GGA-PBEsol gives the V(Ge)^0 defect (site 3 of 5) in Pb2Ge5Si5 (No. 156) (36 atoms per supercell) a DOS within ~0.4 eV of E_F of 0.244 states/eV per atom. GGA-PBE predicts that Ti2AlN (P63/mmc) has a DOS within ~0.4 eV of E_F of 0.454 states/eV per atom. GGA-PBEsol gives the Li(Pd) defect (site 3 of 3) in Pd4Ni2Ge3 (No. 38) (doped with 12.5% lithium) a DOS within ~0.4 eV of E_F of 0.231 states/eV per atom. r²SCAN+rVV10 gives the C(i)^0 defect in manganese telluride (No. 194) (32 atoms per supercell) (remark: not the ground state) a DOS within ~0.4 eV of E_F of 0.491 states/eV per atom, an electron spin polarization in an energy window around E_F of 4.90 %, a net spin magnetic moment per cell of 65.52 μB and a maximum local spin moment of 4.044 μB. GGA-PBEsol gives Nb2WCN2 (No. 38) a DOS within ~0.4 eV of E_F of 0.174 states/eV per atom. GGA-PBE gives AlAg (No. 166) a DOS within ~0.4 eV of E_F of 0.363 states/eV per atom. RPBE predicts that P substituting for C (site 1 of 2) in Si2CGe (P3m1) (1 in 8) has a DOS within ~0.4 eV of E_F of 0.175 states/eV per atom. r²SCAN gives Si5C3 (No. 6) a DOS within ~0.4 eV of E_F of 0.119 states/eV per atom.